According to DFT (PBEsol), NaMoO₃ (#167) (starting from the R3c structure) has a density of 4.852 g/cm³, a mean distance to the nearest neighbour of 2.058 Å, a lattice constant a of 5.443 Å, a lattice constant c of 13.36 Å and a shortest distance from Mo to another atom of 1.933 Å.

According to DFT (LDA), GeBiInS₄ (#119) has a density of 5.711 g/cm³, a mean distance to the nearest neighbour of 2.641 Å, a lattice constant a of 5.400 Å, a lattice constant c of 10.46 Å and a mean distance from the In site to its 6 nearest neighbours of 2.660 Å.